{"formula": "CrCoP", "sg": "Pnma", "case": "(001) surface, 13.1 Å film", "xc": "vdW-DF-C09", "remark": "doubtful: it includes the strain energy of another functional's geometry", "γ_surf [J/m2]": 2.86}
{"formula": "Ru5V3", "sg": "Pbam", "xc": "r²SCAN+SOC", "ΔHf [eV per atom]": -0.29}
{"formula": "Ni8Co3Fe", "sg": "P-31m", "xc": "PBEsol", "density of electronic states g(E) within roughly 0.4 eV on either side of the Fermi level [states/eV per atom]": 1.122, "spin polarisation in the vicinity of the Fermi level [%]": -62.35, "maximum atom-resolved spin moment [μB]": 2.732}
{"formula": "ZrCu2Na2S4(001)", "sg": "C2/m", "case": "film thickness 19.5 Å", "xc": "HSE06", "average distance from each atom to its closest neighbor [angstrom]": 2.459, "slab thickness d between the centres of the outermost atoms [angstrom]": 17.89, "minimum distance between any two atoms [angstrom]": 2.269}
{"formula": "CuPdLu2", "sg": "Pmc2_1", "xc": "r2SCAN", "V/N [A^3/atom]": 20.3}
{"formula": "AlIn3N2As2", "sg": "Cm", "case": "germanium dopant on an indium site (next to 1 N), on 1 of 12 sublattice sites", "xc": "r2SCAN", "density of electronic states g(E) within roughly 0.4 eV on either side of the Fermi level [states/eV per atom]": 0.100}
{"formula": "YPSe4", "case": "antimony dopant on a phosphorus site in a sheet, on 1 of 6 sublattice sites", "xc": "TASK", "electron affinity [eV]": 4.26}
{"formula": "L10 PdMn", "sg": "P4/mmm", "xc": "EV93", "density of electronic states g(E) within roughly 0.4 eV on either side of the Fermi level [states/eV per atom]": 0.412, "maximum atom-resolved spin moment [μB]": 3.934, "measured": "PdMn (CuAuI type, P4/mmm): ordered moment = 4.4 μB (for Mn, 298 K, neutron diffraction)"}
{"formula": "MoHf4C5", "sg": "R-3m", "case": "neutral hafnium-site vacancy (site 2 of 2), 30-atom supercell, referenced to the pure elements", "xc": "r2SCAN", "formation energy E_f [eV]": 9.53}
{"formula": "KNa2P", "sg": "Pmmn", "case": "(100) surface, 14.7 Å film", "xc": "HSE06", "theoretical E_gap [eV]": 0.67}
{"formula": "GaPd2Y2(101)", "sg": "P4/mbm", "case": "film thickness 11.5 Å", "xc": "r2SCAN", "density of electronic states g(E) within roughly 0.2 eV on either side of the Fermi level [states/eV per atom]": 0.585}
{"formula": "ordered InTe0.5Se0.5", "sg": "Cm", "case": "2D sheet, 2L", "xc": "rVV10", "remark": "doubtful", "E_vac − E_VBM [eV]": 5.38}